We ran HSE12 on In3AsSb2 in F222 and found that its electronic DOS in a window of about ±0.4 eV centered on the Fermi energy is 0.339 states/eV per atom.